Computed values

Q: What does DFT-PBEsol give for rhombohedral CuGePSe [R3m, rhombohedral]?
A: The volume is 20 Å³/atom.

Q: What does HSE06+D3 give for trigonal TlBiCl$_6$ [P312, trigonal] (constrained to the InBiCl$_6$ lattice)?
A: The theoretical smallest direct gap is 3.406 eV.

Task: estimate the GFN1-xTB (tight binding) result for rhombohedral ordered In$_{0.6}$Ga$_{0.4}$P$_{0.8}$Sb$_{0.2}$ [R3m, rhombohedral] (remark: without LO-TO splitting).
Answer: highest zone-center phonon 360 cm-1

When MgSe (zinc blende, F-43m) is measured, the band gap is 4.05 eV (300 K).
Q: What does HISS give for MgSe [R3m]?
A: The theoretical smallest direct gap is 4.095 eV.

Task: estimate the r2SCAN+SOC result for rhombohedral Ga$_5$N$_3$P$_2$ [R$\bar{3}$m, rhombohedral].
Answer: formation energy 0.1 eV/atom

Q: What does rSCAN give for trigonal KAgTiF$_6$ [P312, trigonal] (remark: doubtful: it includes the strain energy of another functional's geometry)?
A: The formation energy is -3.0 eV/atom.

Task: estimate the DFT-r2SCAN result for cubic MgNiPtZn [F$\bar{4}$3m, cubic] (constrained to the MgIrPtZn lattice) (remark: doubtful: the cells may be in different spin or electronic states, so their differences needn't come from the stated change).
Answer: magnetic moment 0.1 μB/atom

Q: What does vdW-DF-C09 give for rhombohedral NaIF$_6$ [R$\bar{3}$, rhombohedral] (remark: without LO-TO splitting)?
A: The highest zone-center phonon is 543 cm-1.

Q: What does r2SCAN+SOC give for orthorhombic ordered In$_{0.5}$Ga$_{0.5}$As$_{0.75}$Sb$_{0.25}$ [Amm2, orthorhombic]?
A: The volume is 27 Å³/atom.

Q: What does r2SCAN+D3(BJ) give for LaFClI [R3m] (+1.5% biaxial strain in the (0001) plane, other dimensions held) (remark: without LO-TO splitting)?
A: The highest zone-center phonon is 279 cm-1.

Q: What does DFT-PBEsol give for cubic V$_6$WSn [Pm$\bar{3}$, cubic]?
A: The resistivity at 300 K is 59 μΩ cm.

Task: estimate the DFT-r2SCAN result for tetragonal ZrCo$_2$As$_2$ [I4/mmm, tetragonal].
Answer: density 8.204 g/cm³, mean distance to the nearest neighbour 2.417 Å, lattice constant a 3.838 Å, lattice constant c 9.866 Å and mean distance from the As site to its 5 nearest neighbours 2.318 Å